First-principles data

At the r2SCAN meta-GGA level, IrPTe [Pbca] shows a largest ω_LO among the polar modes of 408 1/cm. According to r2SCAN+U, CrAlMnO4 spinel [Imma] (at 300 K) has a cubic-to-harmonic force ratio in percent at classical thermal displacements of 14, a percent of heat-carrying phonon scattering due to four-phonon processes of 3 and a percentage contribution of tunneling to thermal conductivity of 2. According to r2SCAN meta-GGA, MoMg3O6 [R3] (at 600 K) has a median mean free path Λ of thermal energy carriers of 15 nm, a median speed of heat-carrying phonons of 4.1 km/s and a median relaxation time of heat-carrying phonons of 2.9 ps. According to r2SCAN and r2SCAN+rVV10, LaAuTe2 [Pbcm] has a largest ω_LO among the polar modes of 164 1/cm. According to r2SCAN+rVV10, silver aluminium diselenide (AgAlSe2) [P-4m2] (at 300 K) has a cubic-to-harmonic force ratio in percent at classical thermal displacements of 21, a percent of heat-carrying phonon scattering due to four-phonon processes of 29 and a percentage contribution of tunneling to thermal conductivity of 9. At the r2SCAN meta-GGA level, AlPd2Y [P6_3/mmc] shows an electrical resistivity along the a axis at 300 K of 14 μΩ cm and a c-axis resistivity at 300 K of 24 μΩ cm. According to r2SCAN with spin–orbit coupling, n-type conduction in InBi2S4F [C2/m] has a Seebeck coefficient (1e+18 cm⁻³ doping, 600 K) of -637 μV K⁻¹, a Seebeck coefficient (1e+19 cm⁻³ doping, 600 K) of -439 μV K⁻¹, a Seebeck coefficient (1e+20 cm⁻³ doping, 600 K) of -245 μV K⁻¹ and a Seebeck coefficient (1e+21 cm⁻³ doping, 600 K) of -85 μV K⁻¹. According to r2SCAN meta-GGA, ZnYGe [P6_3/mmc] has an energy below which phonons contribute half of the electrical resistivity at 77 K of 14 meV. At the r2SCAN with spin–orbit coupling level, ordered Cd0.5Zn0.5Te [Cm] shows a thermoelectric power of the undoped crystal at 600 K of -675 μV K⁻¹ and a thermoelectric power of the undoped crystal at 900 K of -435 μV K⁻¹. According to r2SCAN meta-GGA, beryllium telluride (BeTe) [F-43m] (remark: signs depend on the cell's orientation) has a SHG coefficient d14 of 8.01 pm/V. At the r2SCAN+U level, Mn2K2RbF7 [I4/mmm] shows a constant-volume specific heat (Cv, 298 K) of 0.674 J/g·K. According to r2SCAN+U, MoUO5 [Pcca] has a square root of the a-axis mean-square displacement of U at 298 K of 0.062 Å, a U rms displacement from equilibrium along b, ⟨u_b²⟩^(1/2), at 298 K of 0.051 Å, an rms thermal displacement of U atoms parallel to c at 298 K of 0.059 Å, a square root of the a-axis mean-square displacement of Mo at 298 K of 0.055 Å, a Mo rms displacement from equilibrium along b, ⟨u_b²⟩^(1/2), at 298 K of 0.073 Å and an rms thermal displacement of Mo atoms parallel to c at 298 K of 0.055 Å. At the r2SCAN meta-GGA level, Li2PdP2O7 [Imma] (at 600 K) shows a phonon thermal conductivity (κ_ph) of 2.4 W/(m K), a lattice contribution to thermal conductivity in the isotopically pure limit of 2.4 W/(m K), a lattice thermal conductivity including grain-boundary scattering (100 nm grains) of 2.1 W/(m K), a phononic thermal diffusivity of 0.83 mm²/s, an isochoric heat capacity Cv of 2.88 MJ/(m³ K) and an anharmonic phonon linewidth as a percentage of phonon frequency (weighted by heat capacity) of 4.1. According to r2SCAN meta-GGA, SrAl2P2O8F2 [P2_12_12_1] has a square root of the a-axis mean-square displacement of F at 298 K of 0.087 Å, a F rms displacement from equilibrium along b, ⟨u_b²⟩^(1/2), at 298 K of 0.084 Å and an rms thermal displacement of F atoms parallel to c at 298 K of 0.087 Å. At the r2SCAN meta-GGA level, CuBSe2 [Pna2_1] shows a square root of the a-axis mean-square displacement of Cu at 298 K of 0.105 Å, a Cu rms displacement from equilibrium along b, ⟨u_b²⟩^(1/2), at 298 K of 0.105 Å, an rms thermal displacement of Cu atoms parallel to c at 298 K of 0.095 Å, a square root of the a-axis mean-square displacement of B at 298 K of 0.082 Å, a B rms displacement from equilibrium along b, ⟨u_b²⟩^(1/2), at 298 K of 0.081 Å and an rms thermal displacement of B atoms parallel to c at 298 K of 0.081 Å. At the r2SCAN with spin–orbit coupling level, p-type carriers in Sr3PN [Pm-3m] (remark: The undoped crystal's own electrons and holes change the coefficient by 10 μV/K or more up to 10¹⁸ per cm³ at 900 K, and the second set's often at heavier doping and lower temperature too. Those values hang on the gap, and on giving electrons and holes the same relaxation time. r2SCAN usually makes a gap too narrow. HSE06 gives these bands a gap of 1.29 eV) shows a Seebeck coefficient (1e+18 cm⁻³ doping, 900 K) of 272 μV K⁻¹, a Seebeck coefficient (1e+19 cm⁻³ doping, 900 K) of 461 μV K⁻¹, a Seebeck coefficient (1e+20 cm⁻³ doping, 900 K) of 279 μV K⁻¹ and a Seebeck coefficient (1e+21 cm⁻³ doping, 900 K) of 131 μV K⁻¹.